compound & space group & theory & result \\
\hline
YAlCO & R-3m & HSE12 & elastic Debye temperature 709.6 K \\
Ca$_2$CuZn$_6$ & P-3m1, no. 164 & SevenNet-l3i5 (machine-learned potential) & formation energy -0.22 eV per atom \\
TiZrC & R-3m & GGA-PBEsol & phonon-limited resistivity at 300 K 23.6 μΩ cm \\
NiPdIn$_4$ & P4/mmm, no. 123 & PET-OMat-S (machine-learned potential) & shear modulus (Hill average) 26.28 GPa; Young's modulus (Hill average) 70.40 GPa; elastic constant C11 107.9 GPa; elastic constant C12 55.40 GPa; elastic constant C13 56.25 GPa; elastic constant C33 106.8 GPa \\